We ran r2SCAN on triclinic PbNaCs4NS3 (P1) and found that its density is 3.93 g/cm³, its energy above competing phases is 59 meV/atom and its cohesive energy is 3.01 eV/atom.
We ran r2SCAN+rVV10 on monoclinic TiVO7N (P2_1/m) and found that its density is 2.82 g/cm³, its energy above competing phases is 43 meV/atom and its cohesive energy is 5.40 eV/atom.
When Ga2MoSe6 (P1) is calculated with r2SCAN+rVV10, the density is 5.31 g/cm³, the energy above competing phases is 53 meV/atom and the cohesive energy is 3.73 eV/atom.
We ran r2SCAN on orthorhombic Ca2TaN3 (calcium tantalum nitride) (Cmc2_1) (non-spin-polarized) and found that its density is 5.18 g/cm³ and its cohesive energy is 5.89 eV/atom.
We ran r2SCAN on tetragonal Ba2Cu2Se3 (barium copper selenide) (P42_12) and found that its density is 5.02 g/cm³, its energy above competing phases is 39 meV/atom, its cohesive energy is 4.17 eV/atom and its states at Fermi level is 0.02 per eV per atom.
When triclinic Cu3ZrO4 (copper zirconium oxide) (P1) is calculated with r2SCAN, the density is 6.17 g/cm³, the energy above competing phases is 75 meV/atom, the cohesive energy is 5.31 eV/atom and the states at Fermi level is 0.07 per eV per atom.
We ran r2SCAN on orthorhombic BaZnSnSe4 (barium zinc tin selenide) (I222) and found that its density is 4.96 g/cm³, its energy above competing phases is 0 meV/atom and its cohesive energy is 3.55 eV/atom. In the lab, BaZnSnSe4 (orthorhombic) shows a density of 5.081 g/cm³ (calculated from X-ray cell).
When orthorhombic InAg2SbO6 (Cccm) is calculated with r2SCAN+rVV10, the density is 7.11 g/cm³, the energy above competing phases is 79 meV/atom, the cohesive energy is 3.96 eV/atom and the states at Fermi level is 0.38 per eV per atom.